Within LDA, BaAg2SiSe2Te2 (C2) is found to have an electron effective mass m* of 0.17 m₀. Within HSE06, ordered Ga0.75Al0.25P0.5As0.5 (Pm) is found to have an electron effective mass m* of 0.15 m₀. Within TASK, Hf2PtNiSi2 (R3m) is found to have an electron effective mass m* of 0.87 m₀. Within PBEsol, PbCuF4 (C2/m) is found to have an electron effective mass m* of 1.78 m₀. A two-dimensional (2D) nanosheet of CoTeMoO6 (P2_12_12) (2 layers) was studied in r2SCAN+rVV10 (remark: not the ground state; doubtful), where its electron effective mass m* equals 1.93 m₀. A sheet of InSbTe3 (Pnma) (1 layer) was studied in HSE06+D3(BJ), where its electron effective mass m* equals 0.65 m₀. Within rVV10, PtS2Cl2 (C2/m) is found to have an electron effective mass m* of 1.05 m₀. Within MS0, PbSbO2I (P2_1/m) (remark: doubtful) is found to have an electron effective mass m* of 0.65 m₀. Within r2SCAN, ordered Si0.25Ge0.75C (Amm2) is found to have an electron effective mass m* of 0.34 m₀. zirconium(IV) selenide (R-3m) was studied in TASK, where its electron effective mass m* equals 0.48 m₀. WMo2Se4Te2 (Cm) was studied in rev-vdW-DF2 (remark: doubtful), where its electron effective mass m* equals 0.59 m₀. Within HISS, molybdenum dioxydichloride (Cc) (remark: doubtful) is found to have an electron effective mass m* of 1.19 m₀. Within LDA, AlSiO3 (P-31m) is found to have an electron effective mass m* of 1.11 m₀. Ta2Ir2AlSb (I-42d) was studied in TASK (remark: doubtful), where its electron effective mass m* equals 0.30 m₀. Y3In3SeS5 (Cm) was studied in r2SCAN (remark: doubtful: this method may have relaxed the cell to another structure than the given one), where its electron effective mass m* equals 0.45 m₀. GdSI (Pmmn) was studied in r2SCAN+D3(BJ) (remark: doubtful), where its electron effective mass m* equals 6.04 m₀. A two-dimensional (2D) nanosheet of CdSnSCl2 (Cmcm) (2 layers) was studied in r2SCAN+rVV10, where its electron effective mass m* equals 0.51 m₀. Within r2SCAN, Cs2K2CdAsP (R3m) is found to have an electron effective mass m* of 0.30 m₀. ZrSSe (P2/m) was studied in r2SCAN+rVV10, where its electron effective mass m* equals 0.50 m₀. InAl3Ga2Se5S (Cm) was studied in r2SCAN-L (remark: doubtful), where its electron effective mass m* equals 0.43 m₀. Rb2SrSn2Se4 (C2/m) was studied in r2SCAN, where its electron effective mass m* equals 0.33 m₀. Mg2Ge2PSbAs2 (C2) was studied in mTASK (remark: doubtful), where its electron effective mass m* equals 0.37 m₀. LiBaBiI6 (P312) was studied in r2SCAN, where its electron effective mass m* equals 0.69 m₀. ordered K1.5Na1.5Bi (P3m1) was studied in HSEsol, where its electron effective mass m* equals 0.06 m₀. Within r2SCAN-L, YScN2 (I41/amd) is found to have an electron effective mass m* of 0.21 m₀. alpha-LaS2 (P21/c) was studied in PBEsol, where its electron effective mass m* equals 0.40 m₀. Within PBEsol+U, Zn2PbMnO6 (R3) is found to have an electron effective mass m* of 1.12 m₀. Within LDA, RbNa2ReO4 (I-4) (remark: doubtful) is found to have an electron effective mass m* of 3.60 m₀. CsCdAs (P4/nmm) was studied in r2SCAN+rVV10, where its electron effective mass m* equals 0.24 m₀. Al2NP (Cm) was studied in HISS, where its electron effective mass m* equals 0.39 m₀. magnesium orthogermanate (R-3) was studied in PBEsol, where its electron effective mass m* equals 0.39 m₀. A two-dimensional (2D) nanosheet of cobalt trichloride (C2/m) (1 layer) was studied in HISS (remark: doubtful), where its electron effective mass m* equals 2.88 m₀.